Simulation summary

| Compound | Case | Theory | Remark | Initial-state ΔBE(Ga 1s) vs. the Ga mean in the defect-free film [eV] | Initial-state gallium 1s core-electron binding energy minus that of the same atom without the defect [eV] |
|---|---|---|---|---|---|
| amorphous oxide with a metal composition of In:Ga:Zn = 2:3:1 | Ga atom (with a share of the trapped electrons; neighbours O at 1.87, 1.87 and 1.88 Å; nearest metal Ga at 2.44 Å; 1.56 Å from the defect) at an O vacancy (charge 0; the missing O was bonded to 2 Ga and 1 Zn; nearest metals Ga at 1.6 Å, Ga at 1.7 Å, Zn at 2.7 Å, Ga at 3.4 Å and Zn at 3.5 Å) | r²SCAN | not checked against measurements; a learned potential made the glass; with the core hole its sign may differ | 0.17 | 0.13 |
| amorphous Ga-Zn-O with Ga:Zn = 2:1 | Ga atom (bonded to 4 O; 2.99 Å from the defect) at an O vacancy holding two H (charge +2; as one H on metal and a hydroxyl; the missing O was bonded to 2 Ga and 1 Zn; nearest metals Ga at 1.8 Å, Ga at 1.9 Å, Zn at 3.2 Å, Ga at 3.4 Å and Ga at 3.5 Å) | r²SCAN | not checked against measurements; a learned potential made the glass; without the cell's charged background, about 0.2 eV higher per unit of positive charge; with the core hole its sign may differ | -0.27 | 0.00 |
| amorphous Ga-Zn-O with Ga:Zn = 5:1 | Ga atom (bonded to 4 O; 3.59 Å from the defect) at interstitial H (charge -1; as H on metal; nearest metals Zn at 1.7 Å, Ga at 1.7 Å, Zn at 2.5 Å, Ga at 2.9 Å and Ga at 3.1 Å) | r²SCAN | not checked against measurements; a learned potential made the glass; usually not the lowest form at this charge; without the cell's charged background, about 0.2 eV higher per unit of positive charge; with the core hole its sign may differ | 0.17 | -0.06 |
| amorphous oxide with a metal composition of In:Ga:Zn = 1:1:2 | Ga atom (bonded to 4 O; 3.60 Å from the defect) at an O vacancy with one H 4.8 Å away (charge -1; as H on metal; the missing O was bonded to 1 In and 2 Zn; the metals nearest to the vacant site are In at 1.4 Å, Zn at 2.0 Å, Zn at 2.5 Å, Zn at 3.1 Å and Zn at 3.3 Å) | r²SCAN | not checked against measurements; a learned potential made the glass; metals trap two of the electrons, and in HSE06 such forms are almost never as stable as charge +1; without the cell's charged background, about 0.2 eV higher per unit of positive charge; with the core hole its sign may differ | 0.03 | 0.05 |
| amorphous In-Ga-O with In:Ga = 1:5 | Ga atom (bonded to 5 O; 3.65 Å from the defect) at an O vacancy with two H 3.9 and 4.1 Å away (charge 0; as two H on metals; the missing O was bonded to 3 Ga; the metals nearest to the vacant site are Ga at 2.1 Å, Ga at 2.1 Å, Ga at 2.8 Å, Ga at 2.9 Å and Ga at 2.9 Å) | r²SCAN | not checked against measurements; a learned potential made the glass; includes a lasting rearrangement of the glass; with the core hole its sign may differ | -0.27 | -0.09 |
| am-Ga2O3 | Ga atom (bonded to 5 O; 3.66 Å from the defect) at an O vacancy (charge 0; the missing O was bonded to 3 Ga; nearest metals Ga at 1.4 Å, Ga at 1.7 Å, Ga at 2.3 Å, Ga at 3.0 Å and Ga at 3.6 Å) | r²SCAN | not checked against measurements; a learned potential made the glass; with the core hole its sign may differ | -0.17 | -0.07 |
| amorphous In-Ga-O with In:Ga = 1:1 | Ga atom (bonded to 4 O; 3.65 Å from the defect) at interstitial H (charge +1; as a hydroxyl; nearest metals Ga at 2.5 Å, In at 2.6 Å, Ga at 2.6 Å, Ga at 2.7 Å and In at 2.8 Å) | r²SCAN | not checked against measurements; a learned potential made the glass; includes a lasting rearrangement of the glass; without the cell's charged background, about 0.2 eV higher per unit of positive charge; with the core hole its sign may differ | 0.30 | -0.09 |
| amorphous Ga-Zn-O with Ga:Zn = 1:1 | Ga atom (neighbours O at 1.80, 1.85 and 1.87 Å; H at 1.57 Å; nearest metal Zn at 3.00 Å; 1.57 Å from the defect) at an O vacancy holding two H (charge 0; as two H on metals; the missing O was bonded to 2 Ga and 1 Zn; nearest metals Ga at 1.7 Å, Ga at 2.0 Å, Zn at 2.4 Å, Zn at 3.0 Å and Zn at 3.3 Å) | r²SCAN | not checked against measurements; a learned potential made the glass; with the core hole its sign may differ | -0.33 | 0.01 |